{"compound": "LiAlSiS4", "space_group": "No. 7", "method": "r²SCAN+rVV10", "total magnetic moment per atom [Bohr magnetons per atom]": 0.00}
{"compound": "Ag3AuSe2", "space_group": "No. 214", "method": "HSE06 hybrid DFT", "total magnetic moment per atom [Bohr magnetons per atom]": 0.00}
{"compound": "LaCd2ZnP3", "space_group": "No. 63", "method": "GGA-PBEsol", "total magnetic moment per atom [Bohr magnetons per atom]": 0.00}
{"compound": "Dy4MgAl2ZrO12", "space_group": "No. 2", "method": "r²SCAN+rVV10", "remark": "4f moments left out", "total magnetic moment per atom [Bohr magnetons per atom]": 0.00}